orthorhombic WMo (Amm2), (010) face, 4.4 Å film by r2SCAN meta-GGA -> mean distance to the nearest neighbour 2.561 Å, distance between the film's outermost nuclei 2.065 Å, shortest distance between two atoms 2.551 Å
SrCuGaSi2 (I-4m2), (100) surface, 6.4 Å film by r2SCAN meta-GGA -> mean distance to the nearest neighbour 2.598 Å, distance between the film's outermost nuclei 4.760 Å, shortest distance between two atoms 2.391 Å
orthorhombic WPt2Ge3 (Pmc21), (010) face, 9.3 Å film by r2SCAN meta-GGA -> mean distance to the nearest neighbour 2.505 Å, distance between the film's outermost nuclei 8.592 Å, shortest distance between two atoms 2.482 Å
monoclinic MgCd3S2Te2 (Cm), (010) face, 4.3 Å film by HSE06 hybrid DFT -> mean distance to the nearest neighbour 2.507 Å, distance between the film's outermost nuclei 3.472 Å, shortest distance between two atoms 2.364 Å
ε-Cu3Sn (Pmmn), (001) face, 14.3 Å film by r2SCAN meta-GGA -> mean distance to the nearest neighbour 2.592 Å, distance between the film's outermost nuclei 13.10 Å, shortest distance between two atoms 2.478 Å
orthorhombic InAl2AsSb2 (Imm2), (010) face, 12.9 Å film by HSE06 hybrid DFT -> mean distance to the nearest neighbour 2.557 Å, distance between the film's outermost nuclei 11.48 Å, shortest distance between two atoms 2.435 Å
hexagonal UPdGa (P-62m), (10-10) face, 11.7 Å film by GGA-PBEsol -> mean distance to the nearest neighbour 2.665 Å, distance between the film's outermost nuclei 10.20 Å, shortest distance between two atoms 2.573 Å
orthorhombic diphosphorus trisulfide (P2S3) (Pmn21), freestanding sheet, 3 layers by HSE06+D3 -> mean distance to the nearest neighbour 2.112 Å, height between the outermost atoms 12.96 Å, mean spacing of the layers 5.282 Å